First-principles data

* Li3BN2 (space group I41/amd): PET-OMat-S+D3(BJ) (machine-learned potential) ΔH_f -0.99 eV atom⁻¹ [experiment: Li3BN2 (phase not stated): formation enthalpy -534.5 kJ/mol (298 K, oxide melt solution calorimetry)]
* Mg₆SeSTe₄ (space group P3): TPSS (remark: doubtful: it includes the strain energy of another functional's geometry) ΔH_f -1.07 eV atom⁻¹
* NiAs-type chromium monotelluride: revTPSS (remark: doubtful: it includes the strain energy of another functional's geometry) ΔH_f -0.04 eV atom⁻¹
* Ta₃W₃N₄ (tantalum tungsten nitride) (space group P4mm): MACE-MPA-0 (machine-learned potential) ΔH_f -0.66 eV atom⁻¹